Calculated properties

Within r2SCAN ΔSCF on r2SCAN+rVV10 geometries, a C atom (bonded to 3 H and S) of intact adsorbed MeSO3H on dried amorphous SiO2, with strained, exposed Si and 1.4 free OH per nm² (coverage 0.69 per nm²) (remark: its lab check passed, but had no case like this; one small patch, and a learned potential made the glass; the surface is metastable, as it has a lower form; at best metastable, as a reacted form is lower) is found to have a C 1s core ionization energy (relative to the vacuum level of the surface with no adsorbate, calibrated using one experimental peak) of 292.23 eV.